HSE06 predicts that V2MoSi2 in No. 127 (remark: doubtful: it includes the strain energy of another functional's geometry) has a formation enthalpy of -0.5 eV atom⁻¹.

PBEsol gives In2BN2P in No. 44 a formation enthalpy of -0.2 eV atom⁻¹.

WC gives Sr2La2Ag2SeS5 in Cm (remark: doubtful: it includes the strain energy of another functional's geometry) a formation enthalpy of -1.7 eV atom⁻¹.

r2SCAN gives ordered Cd0.5Hg0.5Se0.5Te0.5 in No. 6 a formation enthalpy of -0.4 eV atom⁻¹.

HSE06 gives ordered HgS0.25Se0.5Te0.25 in No. 160 a formation enthalpy of -0.3 eV atom⁻¹.

LDA predicts that AlB2-type ZrB2 has a formation enthalpy of -1.1 eV atom⁻¹. Experimentally, it has a formation enthalpy of -322.6 kJ/mol (single crystal, 298.15 K, recommended value).

MS2 gives Cu3Ni in No. 225 (remark: doubtful: it includes the strain energy of another functional's geometry) a formation enthalpy of 0.1 eV atom⁻¹.

PBEsol gives WP2 in C2/m a formation enthalpy of -0.5 eV atom⁻¹.

SOGGA11 gives VMo5Al2 in No. 115 a formation enthalpy of -0.3 eV atom⁻¹.

mBEEF gives In2B2PSbAs2 in No. 6 a formation enthalpy of 0.2 eV atom⁻¹.

r2SCAN predicts that CdInGaTe2S2 in No. 1 has a formation enthalpy of -0.6 eV atom⁻¹.

r2SCAN+D3(BJ) predicts that Ca3AlGa2Si2NbO14 in No. 5 (remark: doubtful: it includes the strain energy of another functional's geometry) has a formation enthalpy of -3.0 eV atom⁻¹.

HSE06 predicts that Mg6CuAl in Amm2 has a formation enthalpy of 0.0 eV atom⁻¹.

LDA gives Cs4AuCuAs2 in No. 12 (remark: doubtful: it includes the strain energy of another functional's geometry) a formation enthalpy of -0.4 eV atom⁻¹.

r2SCAN gives RbLi2Bi in Pmmn a formation enthalpy of -0.6 eV atom⁻¹.

PBEsol gives ordered PbS0.25Se0.75 in No. 47 a formation enthalpy of -0.5 eV atom⁻¹.

HSE06 predicts that ordered PbSnTe0.5SSe0.5 in No. 8 has a formation enthalpy of -0.4 eV atom⁻¹.

RPA@r2SCAN gives MgAl3O in Pm-3m a formation enthalpy of -0.3 eV atom⁻¹.

PBEsol gives ZrIr in No. 63 a formation enthalpy of -0.8 eV atom⁻¹.

RPA@PBEsol predicts that Heusler MnFe2Ge (remark: doubtful: it includes the strain energy of another functional's geometry) has a formation enthalpy of -0.1 eV atom⁻¹.

PET-OMAD-S (machine-learned potential) gives ScHf2Pt3 in No. 123 a formation enthalpy of -1.0 eV atom⁻¹.

r2SCAN predicts that Nb2Ru in No. 164 has a formation enthalpy of -0.3 eV atom⁻¹.

r2SCAN+D3(BJ)-ATM+SOC gives Hf3S3Se2Te in No. 146 a formation enthalpy of -1.6 eV atom⁻¹.

rev-vdW-DF2 predicts that Ba4BiSbO8 in No. 65 (remark: doubtful: it includes the strain energy of another functional's geometry) has a formation enthalpy of -2.4 eV atom⁻¹.

RPA@r2SCAN predicts that TlBiS2 in No. 160 has a formation enthalpy of -0.5 eV atom⁻¹.

PBEsol gives ScRuNiZn in No. 47 a formation enthalpy of -0.4 eV atom⁻¹.

PET-OMat-S (machine-learned potential) gives AgCuZnAl in No. 216 a formation enthalpy of -0.1 eV atom⁻¹.

LAK predicts that KLiBeTe2 in P3m1 has a formation enthalpy of -0.8 eV atom⁻¹.

PBEsol gives HfAg in No. 51 a formation enthalpy of 0.0 eV atom⁻¹.

r2SCAN predicts that Nb2WSi6 in No. 21 has a formation enthalpy of -0.4 eV atom⁻¹.

vdW-DF2 gives B2PAs in No. 122 a formation enthalpy of -0.2 eV atom⁻¹.

SevenNet-l3i5 (machine-learned potential) gives Cs3Ag2Br in No. 123 a formation enthalpy of -0.5 eV atom⁻¹.